Simulation summary

We ran rVV10 on Hf2Nb2Se3STe4 (P1) and found that its calculated VBM–CBM gap is 0.00 eV.

When a (11$\bar{2}$0)-oriented KZnP surface (P6$_{3}$/mmc, No. 194) (slab thickness = 10.1 Å) is calculated with r²SCAN, the calculated VBM–CBM gap is 1.66 eV.

We ran HSE06 on the (110) surface of Tl2ReCl2Br4 (C2/m) (11.5 Å film) (remark: not the ground state) and found that its calculated VBM–CBM gap is 2.40 eV.

We ran HISS on the (110) surface of MgFeRhPt (F-43m) (8.6 Å film) and found that its calculated VBM–CBM gap is 0.00 eV.